Formula, Symmetry, Case, Theory, Result
NdTaO4, P2/c, -, DFT-r2SCAN, K_0 159 GPa
Fe16NaGe7O32, R3m, -, r2SCAN+U, magnetization M 0.0 μB/atom
Ge3Te5, P-3m1, -, DFT-r2SCAN, K_0 24 GPa
Hf2Zr4SiBr12, P-1, (001) surface, r2SCAN+rVV10, surface energy γ 0.2 J m⁻²